Crystal & Space group & Functional & Width of the energy range where the principal components of Re ε differ in sign [eV] & Average interband ε₂ between 800 and 2500 nm \\
\hline
BaSr2CaPt & P4/mmm & DFT (r2SCAN) & 0.00 & 23 \\
YMg$_{14}$Cu & P$\bar{6}$m2 & DFT (r2SCAN) & 0.00 & 76 \\
BaSrPtAu & P3m1 & DFT (r2SCAN) & 0.00 & 14 \\
La$_2$MgNi$_3$Ga$_4$ & P$\bar{4}$m2 & DFT (r2SCAN) & 0.00 & 40 \\
Sc$_5$Au$_4$Al & P4/mmm & DFT (r2SCAN) & 0.00 & 26 \\
InGa2Bi2 & P4/mbm & r2SCAN+rVV10 & 0.00 & 106 \\
MoRh$_2$Zn$_2$ & Cmmm & DFT (r2SCAN) & 0.00 & 44 \\
Sr$_3$Au$_8$Sn$_3$ & Pnnm & DFT (r2SCAN) & 0.00 & 43 \\
TiNbMo$_6$ & Amm2 & DFT (r2SCAN) & 0.00 & 45 \\
LaCoSn$_3$ & I4mm & DFT (r2SCAN) & 0.00 & 35 \\
La$_2$YNi$_2$ & Cmmm & DFT (r2SCAN) & 0.00 & 43 \\
CeNi$_3$ & P6$_3$/mmc & DFT (r2SCAN) & 0.00 & 58 \\